Computed values

Task: estimate the PET-OMat-S+D3(BJ) (machine-learned potential) result for the (11-20) surface of CdZnTe2 [P3m1] (11.3 Å film).
Answer: E<sub>surf</sub> 0.33 J/m²

Q: What does DFT-PBE give for the (010) surface of MoWTa [Fmm2] (4.6 Å thick film)?
A: The E<sub>surf</sub> is 2.78 J/m².

Q: What does revPBE give for a two-dimensional (2D) nanosheet of Pt<sub>3</sub>Se<sub>2</sub>S<sub>4</sub> (remark: doubtful: it includes the strain energy of another functional's geometry)?
A: The E<sub>mix</sub> (reference: PtSe<sub>2</sub> and PtS<sub>2</sub> sheets of the same type) is 5.046 meV per atom.

Task: estimate the PBE+D3(BJ) result for ordered WS<sub>1.5</sub>Te<sub>0.5</sub> [Pmn2<sub>1</sub>].
Answer: lattice constant a 3.239 angstrom, b-axis lattice constant 5.571 angstrom, c-axis length 12.77 angstrom, density ρ 8.528 g/cm³, ⟨d<sub>NN</sub>⟩ 2.458 angstrom and avg. interlayer spacing 6.382 angstrom

Task: estimate the DFT-r2SCAN result for neutral antisite Zr on the Hg sublattice (site 1 of 2) in Hg<sub>6</sub>ScZr [P-6m2] (24 atoms per supercell, pure elements as reference).
Answer: defect formation enthalpy ΔH<sub>f</sub> 0.16 eV

Q: What does EAM (force field) give for CuCoTi<sub>2</sub> [P2<sub>1</sub>/m]?
A: The bulk modulus is 118 GPa.

Task: estimate the DFT-PBE result for the (110) surface of ordered Mg<sub>0.25</sub>Cd<sub>0.25</sub>Zn<sub>0.5</sub>O [Amm2] (7.7 Å thick film).
Answer: E<sub>surf</sub> 1.04 J/m²

Q: What does WC give for K2AgAuO4 [P-1] (remark: doubtful: the gap is so narrow that the bands may be inverted)?
A: The electron band mass is 0.75 m0.

Q: What does AM05 give for TiNbHfGeO<sub>8</sub> [P222] (remark: doubtful: it includes the strain energy of another functional's geometry)?
A: The ΔE<sub>f</sub> is -2.69 eV atom⁻¹.

Task: estimate the DFT-PBEsol result for NiPd<sub>2</sub>Co [Pmm2].
Answer: lattice constant a 2.637 angstrom, b-axis lattice constant 3.605 angstrom, c-axis length 5.335 angstrom, density ρ 10.82 g/cm³, ⟨d<sub>NN</sub>⟩ 2.504 angstrom and shortest nearest-neighbor distance 2.500 angstrom

Q: What does DFT-PBEsol give for TaNb4N5 [I4/m]?
A: The lattice constant a is 6.961 angstrom, the c-axis length is 4.354 angstrom, the density ρ is 9.801 g/cm³, the ⟨d<sub>NN</sub>⟩ is 2.147 angstrom and the shortest nearest-neighbor distance is 2.127 angstrom.

Task: estimate the DFT-PBE result for the (010) surface of Ni2CuSn [Ama2] (9.2 Å film).
Answer: calculated VBM–CBM gap 0.00 eV

Task: estimate the DFT-PBEsol result for ordered Sc<sub>0.5</sub>Al<sub>0.5</sub>N [P3m1].
Answer: lattice constant a 3.327 angstrom and c-axis length 5.117 angstrom

Q: What does r2SCAN+D3(BJ) give for a two-dimensional (2D) nanosheet of ordered In<sub>0.75</sub>Ga<sub>0.25</sub>Se [Pm] (2-layer stack)?
A: The calculated E<sub>g</sub> (direct) is 1.524 eV.

Task: estimate the DFT (LDA) result for the (001) surface of orthorhombic PdSi (9.1 Å thick film).
Answer: ⟨d<sub>NN</sub>⟩ 2.398 angstrom, height difference between the highest and lowest nuclei in the film 7.908 angstrom and shortest nearest-neighbor distance 2.384 angstrom

Q: What does DFT-PBEsol give for Li<sub>4</sub>C<sub>2</sub>SO<sub>5</sub> [C2] (remark: doubtful)?
A: The hole effective mass m<sub>h</sub>* harmonically averaged over directions is 2.198 m0.

Q: What does DFT-PBE give for YB6 [Pm-3m]?
A: The DOS near E<sub>F</sub> (about ±0.4 eV) is 0.122 states/eV per atom.

Task: estimate the DFT-HSE06 result for GeSiO4 [C2221].
Answer: calculated max. energy gap near E<sub>F</sub> 6.336 eV and calculated E<sub>gap</sub> (HOMO-LUMO) 6.336 eV

Task: estimate the RPBE result for the (11-20) surface of hexagonal MoP (6.4 Å thick film) (remark: doubtful: it includes the strain energy of another functional's geometry).
Answer: E<sub>surf</sub> 2.15 J/m²

Task: estimate the DFT-PBE result for the (110) surface of CdCu<sub>2</sub>Zr [Fm-3m] (6.8 Å thick film).
Answer: ⟨d<sub>NN</sub>⟩ 2.734 angstrom, height difference between the highest and lowest nuclei in the film 4.528 angstrom and shortest nearest-neighbor distance 2.683 angstrom

Task: estimate the rev-vdW-DF2 result for ordered Sn<sub>0.5</sub>Ge<sub>0.5</sub>Bi<sub>2</sub>Te<sub>4</sub> [C2/m].
Answer: electron band mass 0.12 m0

Q: What does DFT-r2SCAN give for Al4Sb3As [P-43m]?
A: The ΔE<sub>f</sub> is -0.32 eV atom⁻¹.

Task: estimate the SevenNet-0+D3(BJ) (machine-learned potential) result for ordered Cs<sub>0.25</sub>Rb<sub>0.75</sub>H [Pm-3m].
Answer: volume 28.2 Å^3/atom

Experiment gives Sb2Se3 (Pnma) an electron affinity of 4.15 eV.
Task: estimate the rev-vdW-DF2 result for a two-dimensional (2D) nanosheet of antimonselite (Sb<sub>2</sub>Se<sub>3</sub>) (2-layer stack).
Answer: E<sub>vac</sub> − E<sub>CBM</sub> 4.48 eV